First-principles data

| Crystal | Space group | Functional | Result |
|---|---|---|---|
| CuCrHfS4 | P21/m, no. 11 | r2SCAN | average Bader volume of Cu 14.0 Å^3; average Bader volume of Cr 9.9 Å^3; average Bader volume of Hf 12.0 Å^3; average Bader volume of S 25.0 Å^3 |
| AuSn | P21/m, no. 11 | r2SCAN | average Bader volume of Au 23.7 Å^3; average Bader volume of Sn 20.5 Å^3 |
| LuBr3 | R-3, no. 148 | r2SCAN+rVV10 | average Bader volume of Lu 13.9 Å^3; average Bader volume of Br 38.3 Å^3 |
| ZrTi2Co2 | Cmc21 | r2SCAN | average Bader volume of Zr 15.4 Å^3; average Bader volume of Ti 11.2 Å^3; average Bader volume of Co 20.1 Å^3 |
| Gd3OsAl3Ge2 | P-62m, no. 189 | r2SCAN | average Bader volume of Gd 17.8 Å^3; average Bader volume of Os 37.9 Å^3; average Bader volume of Al 10.7 Å^3; average Bader volume of Ge 29.3 Å^3 |
| Sr2Au2BiSb | P-6m2, no. 187 | r2SCAN+rVV10 | average Bader volume of Sr 20.0 Å^3; average Bader volume of Au 30.6 Å^3; average Bader volume of Bi 35.5 Å^3; average Bader volume of Sb 34.5 Å^3 |
| SrSc4O6 | Cmcm | r2SCAN | average Bader volume of Sr 15.1 Å^3; average Bader volume of Sc 9.2 Å^3; average Bader volume of O 13.5 Å^3 |
| NaYbFeO3 | C2/m | r2SCAN+U | average Bader volume of Na 7.5 Å^3; average Bader volume of Yb 12.2 Å^3; average Bader volume of Fe 9.9 Å^3; average Bader volume of O 13.9 Å^3 |
| Cu3Si | Cmcm, no. 63 | r2SCAN | average Bader volume of Cu 11.1 Å^3; average Bader volume of Si 13.3 Å^3 |
| CaSc4Ir5 | P4/mmm, no. 123 | r2SCAN | average Bader volume of Ca 12.0 Å^3; average Bader volume of Sc 9.4 Å^3; average Bader volume of Ir 24.3 Å^3 |
| AgCoF4 | P21/c | r2SCAN+U | average Bader volume of Ag 18.2 Å^3; average Bader volume of Co 7.4 Å^3; average Bader volume of F 12.5 Å^3 |
| SrY2Ga6 | P6/mmm, no. 191 | r2SCAN | average Bader volume of Sr 18.6 Å^3; average Bader volume of Y 17.8 Å^3; average Bader volume of Ga 24.3 Å^3 |
| Zr6Zn5Ga | Immm, no. 71 | r2SCAN | average Bader volume of Zr 16.9 Å^3; average Bader volume of Zn 19.5 Å^3; average Bader volume of Ga 22.1 Å^3 |
| La4Mg3 | I4/mmm, no. 139 | r2SCAN | average Bader volume of La 35.3 Å^3; average Bader volume of Mg 27.3 Å^3 |
| Na5LuMo4O16 | I41/a, no. 88 | r2SCAN | average Bader volume of Na 8.8 Å^3; average Bader volume of Lu 11.5 Å^3; average Bader volume of Mo 10.2 Å^3; average Bader volume of O 16.4 Å^3 |
| LaCu2As2 | P4/nmm | r2SCAN | average Bader volume of La 21.5 Å^3; average Bader volume of Cu 13.7 Å^3; average Bader volume of As 21.8 Å^3 |
| La2MgCoSn | P4/mmm, no. 123 | r2SCAN | average Bader volume of La 24.8 Å^3; average Bader volume of Mg 9.3 Å^3; average Bader volume of Co 27.1 Å^3; average Bader volume of Sn 47.3 Å^3 |
| Fe4CoSi | P4/mmm, no. 123 | r2SCAN | average Bader volume of Fe 10.9 Å^3; average Bader volume of Co 11.8 Å^3; average Bader volume of Si 11.5 Å^3 |
| Ta2Rh3Ir3 | Pmmm, no. 47 | r2SCAN | average Bader volume of Ta 11.6 Å^3; average Bader volume of Rh 14.6 Å^3; average Bader volume of Ir 16.7 Å^3 |
| Y3In4 | Immm, no. 71 | r2SCAN | average Bader volume of Y 19.6 Å^3; average Bader volume of In 31.7 Å^3 |
| InRhBr6 | C2 | r2SCAN+rVV10 | average Bader volume of In 15.2 Å^3; average Bader volume of Rh 14.5 Å^3; average Bader volume of Br 33.0 Å^3 |
| Pd8Au2Se | Imm2, no. 44 | r2SCAN | average Bader volume of Pd 16.0 Å^3; average Bader volume of Au 17.9 Å^3; average Bader volume of Se 14.4 Å^3 |
| Au3F8 | P21/c | r2SCAN+rVV10 | average Bader volume of Au 17.0 Å^3; average Bader volume of F 12.9 Å^3 |
| Fe3Al | R-3m, no. 166 | r2SCAN | average Bader volume of Fe 13.2 Å^3; average Bader volume of Al 9.5 Å^3 |